Simulation summary

According to HLE16, Xe (space group Fm-3m) has an onset of strong absorption (10 per μm) of 9.178 eV, a reflectance at 589 nm of 2.562 %, a refractive index at 589 nm of 1.381, an extinction coefficient at 589 nm of 0.000, a refractive index at 193 nm of 1.493 and an extinction coefficient at 193 nm of 0.000. In the lab, Xe (solid, Fm-3m) shows a refractive index of 1.443 (at 546.1 nm, solid at the triple point).
According to DFT (PBEsol), Bi$_2$TeO$_6$ (space group Cmce, #64) (external pressure of 9 GPa) has an onset of strong absorption (10 per μm) of 2.751 eV, a reflectance at 589 nm of 21.58 %, a refractive index at 589 nm of 2.734, an extinction coefficient at 589 nm of 0.048, a refractive index at 193 nm of 2.571 and an extinction coefficient at 193 nm of 1.502.
According to DFT (r2SCAN), B$_6$NP$_5$ (space group Pmm2, #25) (-1.5% (001) biaxial strain) has an onset of strong absorption (10 per μm) of 3.771 eV, a reflectance at 589 nm of 26.31 %, a refractive index at 589 nm of 3.106, an extinction coefficient at 589 nm of 0.022, a refractive index at 193 nm of 4.228 and an extinction coefficient at 193 nm of 2.672.
At the DFT (r2SCAN) level, Zn$_3$Al$_2$S$_5$Se (space group R3, #146) (+2% (0001) biaxial strain) shows an onset of strong absorption (10 per μm) of 4.000 eV, a reflectance at 589 nm of 17.29 %, a refractive index at 589 nm of 2.424, an extinction coefficient at 589 nm of 0.000, a refractive index at 193 nm of 2.449 and an extinction coefficient at 193 nm of 1.647.
At the GW (G0W0 from PBEsol) level, HfO$_2$ (space group Pa-3, #205) shows an onset of strong absorption (10 per μm) of 6.451 eV, a reflectance at 589 nm of 12.86 %, a refractive index at 589 nm of 2.118, an extinction coefficient at 589 nm of 0.000, a refractive index at 193 nm of 3.165 and an extinction coefficient at 193 nm of 0.105. In the lab, HfO2 (phase not stated) shows a refractive index of 1.95 (infrared).
At the GW (G0W0 from r2SCAN) level, AuCl$_3$ (space group P2$_1$/c, #14) (+1.5% (001) biaxial strain) shows an onset of strong absorption (10 per μm) of 3.547 eV, a reflectance at 589 nm of 13.46 %, a refractive index at 589 nm of 2.159, an extinction coefficient at 589 nm of 0.000, a refractive index at 193 nm of 1.519 and an extinction coefficient at 193 nm of 1.267.
According to SCAN+rVV10, LaAlSe$_2$ (space group Cm, #8) (external pressure of 6 GPa) has an onset of strong absorption (10 per μm) of 1.287 eV, a reflectance at 589 nm of 44.79 %, a refractive index at 589 nm of 4.142, an extinction coefficient at 589 nm of 1.889, a refractive index at 193 nm of 2.048 and an extinction coefficient at 193 nm of 2.205.
At the DFT (PBEsol) level, KAlSe$_2$ (space group I4/mcm, #140) (+2.4% (001) biaxial strain) shows an onset of strong absorption (10 per μm) of 3.707 eV, a reflectance at 589 nm of 18.81 %, a refractive index at 589 nm of 2.532, an extinction coefficient at 589 nm of 0.000, a refractive index at 193 nm of 1.937 and an extinction coefficient at 193 nm of 2.017.
According to r2SCAN+rVV10, PbAl2HfO6 (space group Amm2) has an onset of strong absorption (10 per μm) of 4.860 eV, a reflectance at 589 nm of 13.53 %, a refractive index at 589 nm of 2.163, an extinction coefficient at 589 nm of 0.000, a refractive index at 193 nm of 2.392 and an extinction coefficient at 193 nm of 1.018.
According to HLE17, InAl$_5$P$_2$As$_4$ (space group P3m1, #156) (-1.5% (0001) biaxial strain) has an onset of strong absorption (10 per μm) of 2.932 eV, a reflectance at 589 nm of 25.41 %, a refractive index at 589 nm of 3.030, an extinction coefficient at 589 nm of 0.082, a refractive index at 193 nm of 1.895 and an extinction coefficient at 193 nm of 2.606.
At the PBE0 level, SeO2 (space group P42/mbc) (-2.4% uniaxial strain along [100]) shows an onset of strong absorption (10 per μm) of 6.155 eV, a reflectance at 589 nm of 10.42 %, a refractive index at 589 nm of 1.953, an extinction coefficient at 589 nm of 0.000, a refractive index at 193 nm of 2.907 and an extinction coefficient at 193 nm of 0.429. In the lab, unstrained SeO2 (P42/mbc) shows a refractive index of 1.76 (at 589 nm).
At the DFT (LDA) level, Ca$_3$Mg$_2$Cu$_2$As$_4$ (space group P-3m1, #164) shows an onset of strong absorption (10 per μm) of 1.808 eV, a reflectance at 589 nm of 48.19 %, a refractive index at 589 nm of 4.984, an extinction coefficient at 589 nm of 1.635, a refractive index at 193 nm of 1.112 and an extinction coefficient at 193 nm of 2.155.